Computed values

CdNi4Mn2Si [R-3m] / DFT-PBEsol / V/N 12.1 Å³ per atom